Computed values

arsenenic acid (C2/c, no. 15) / rev-vdW-DF2 / net magnetic moment μ 0.0 μB per atom
Hf₂O₁₀Sn₃ (Cmmm, no. 65) / HSE06 hybrid DFT / net magnetic moment μ 0.0 μB per atom
aluminum monophosphide (Pbca, no. 61) / r2SCAN meta-GGA / net magnetic moment μ 0.0 μB per atom
BiLuO₄ (Pbcm, no. 57) / HSE06+D3 / net magnetic moment μ 0.0 μB per atom